With r²SCAN+rVV10//rev-vdW-DF2, we obtain for HI(ad) → H(ad) + I(ad) on PtSi(011) (Si termination, b < a < c) (remark: not checked against measurements) a surface reaction energy ΔE, each adsorbate in its own cell of -2.30 eV.
With r²SCAN+rVV10//rev-vdW-DF2, we obtain for the reaction Al(CH3)(Cp)* → Al(CH3)* + (Cp)* on Al/Ni-terminated NiAl(110) (remark: this method puts whole depositions too far uphill) a surface reaction energy ΔE, each adsorbate in its own cell of -0.38 eV.
With RPBE//rev-vdW-DF2, we obtain for COOH_ads → CO2_ads + H_ads on silicon-terminated TaSi2(10-12) (remark: not checked against measurements; the surface itself rearranges) a surface reaction energy ΔE, each adsorbate in its own cell of 0.07 eV.
With r²SCAN+rVV10, we obtain for the reaction HfCl4 → HfCl3* + Cl* at a full inhibitor layer of butylphosphonic acid (bound by BuPO3H2 → PC4H10O3* + ½ H2; 5.9 per nm²), less one molecule per cell, on Mo (110), bare (simulation cell cross-section 1.54 nm²) (remark: not checked against measurements; the reference layer relaxed to a lower form) a reaction energy to the adsorbed products, relative to the separated reactants of 1.09 eV.